Simulation summary

1. CrSi2 (space group P6_222, no. 180), C40 crystal, shear plane (11-21), shear direction [1-100], cell otherwise free to relax: r²SCAN true shear stress (at 1.4% shear strain) 2.62 GPa, true shear stress (at 3.5% shear strain) 6.49 GPa, true shear stress (at 7% shear strain) 12.5 GPa, true shear stress (at 10.5% shear strain) 17.8 GPa, true shear stress (at 14% shear strain) 21.9 GPa, true shear stress (at 17.5% shear strain) 24.7 GPa
2. TaAl3 (space group I4/mmm, no. 139), D0₂₂, shear on (001) along [010] at 8 GPa confining pressure, other stresses relaxed, stress and strain zeroed at the hydrostatic state: RPBE true shear stress (at 1.4% shear strain) 1.68 GPa, true shear stress (at 3.5% shear strain) 4.17 GPa, true shear stress (at 7% shear strain) 8.11 GPa, true shear stress (at 10.5% shear strain) 11.7 GPa, true shear stress (at 14% shear strain) 14.6 GPa, true shear stress (at 17.5% shear strain) 16.8 GPa